Simulation summary

Formula & Space group & Case & Theory & Remark & Result \\
\hline
Th2Te5 & C2/m & - & r²SCAN+D4 & - & average volume per atom 34 Å3/atom \\
ordered AgBe3Ga0.5Al0.5O5 & Pm, monoclinic & - & DFT-r2SCAN & - & average volume per atom 9 Å3/atom \\
Pt2TiO6 (platinum titanium oxide) & P42/mnm, tetragonal & - & r²SCAN+U & - & ΔE_f -1.6 eV per atom \\
intermetallic Rh3Zn2Al & P4/mmm, tetragonal & spin-orbit: if heavy & DFT-r2SCAN & - & r2SCAN electron-phonon resistivity at 300 K in the lowest-resistivity direction, including any SOC correction 3.83 μΩ cm; resistivity anisotropy ρ_max/ρ_min (r2SCAN, with any spin-orbit correction) 1.31; electron-phonon resistivity at 77 K in the Ziman approximation 0.64 μΩ cm; r2SCAN phonon-limited temperature coefficient of resistivity α at 300 K with any correction for spin-orbit coupling 0.365 % per K; electron transport relaxation time τ_tr at 300 K (Drude model, r2SCAN, incl. any SOC correction) 31.0 fs; plasma energy ħω_p calculated with r2SCAN, including any SOC shift 6.17 eV \\
AuSiP & R3m, rhombohedral & gap: G0W0, wavelength: 248, period: 100, width: 30, height: 150 & Meep, on r²SCAN with the gap of G₀W₀@r²SCAN & - & WGP ER (λ = 248 nm) 40.1 dB; wire grid polarizer transmission (248 nm) 40 % \\
Cs2K2CuCdSnAs & Pmma & - & DFT-r2SCAN & - & bulk modulus K 15 GPa \\
V13O16 & I-43m & - & DFT-r2SCAN & - & maximum local moment m_max 1.81 μB; spontaneous magnetization 0.00 T; magnitude of the spin polarisation P at the Fermi energy 0.00 %; energetic preference for ferromagnetism over the lowest-lying alternative ordering -222.2 meV per magnetic atom \\
AlIr5V6O24 & Imm2 & - & r²SCAN+U & - & ΔE_f -1.9 eV per atom \\
NaInGeSe4 & I-4 & - & r²SCAN+rVV10 & - & shear modulus μ 10 GPa; elastic modulus 26 GPa \\
Th4As5S3 & P4mm, tetragonal & - & r²SCAN+rVV10 & - & ΔE_f -1.7 eV per atom \\
SiB4O8 & P4322 & - & DD-r²SCANH & - & computed bandgap energy 11.2 eV \\
ordered Sn0.125Ge0.75Si0.125 & I-42m, tetragonal & gap: own, wavelength: 365, period: 100, width: 30, height: 150 & Meep, on r²SCAN & - & WGP ER (λ = 365 nm) 55.6 dB; wire grid polarizer transmission (365 nm) 56 % \\
beta1-NiZn & P4/mmm, tetragonal & - & DFT-r2SCAN & - & calculated density 8.90 g/cm3; ΔE vs. competing phases -50 meV/atom; E_coh 3.29 eV per atom; N(E_F) 0.27 per eV per atom \\
Ba3Cu2O6 (barium copper oxide) & Cmmm, orthorhombic & - & r²SCAN with independent particles and HSE06's gap, where absorption reaches 1 per μm & by direct transitions alone, 0.13 eV above the indirect gap & absorption onset (α = 1 μm⁻¹) 2.02 eV \\
intermetallic BaPdCu & P-6m2, hexagonal & spin-orbit: if heavy & phonons alone in r²SCAN, at 300 K & relaxed again to a volume 9% larger than its try's & intrinsic (phonon-limited) resistivity ρ_e-ph at T = 300 K (r²SCAN plus SOC correction, if any) 11.86 μΩ cm; conduction-electron mean free path at 300 K calculated with r2SCAN plus any correction for spin-orbit interaction 16.7 nm \\
Be3SiSb2Te2 & P-4m2 & temperature: 300 & Boltzmann equation in r²SCAN+rVV10 & - & r²SCAN+rVV10 κ_l,avg at T = 300 K 58.5 W/mK; κ_lat along the lowest-conductivity axis (T = 300 K, BTE, r²SCAN) 45.17 W/mK; κ_L,max/κ_L,min at 300 K (r2SCAN, BTE) 1.44; average frequency-normalised phonon linewidth at 300 K (Boltzmann transport, r2SCAN) 0.22 %; r2SCAN BTE coherent share of κ_lat at 300 K 0.07 % \\